{"formula": "antiferroelectric sodium cyanide", "observed": "NaCN (cubic, Fm-3m): density = 1.596 g/cm³ (293 K)", "xc": "HSE", "calculated lowest direct bandgap [eV]": 7.09, "ρ [g/cm^3]": 1.67, "E_compound − E_competing phases [meV/atom]": 186}
{"formula": "Y₂PH₃", "sg": "No. 164", "xc": "r²SCANh", "calculated lowest direct bandgap [eV]": 2.08, "ρ [g/cm^3]": 4.43}
{"formula": "iron(II) niobate", "sg": "No. 12", "observed": "FeNb2O6 (columbite, Pbcn): band gap = 2.08 eV (Fe2+ to Nb5+ charge transfer)", "xc": "r²SCAN+U", "calculated lowest direct bandgap [eV]": 1.89}
{"formula": "niobium oxide dichloride", "sg": "No. 12", "xc": "HSE", "calculated lowest direct bandgap [eV]": 1.74}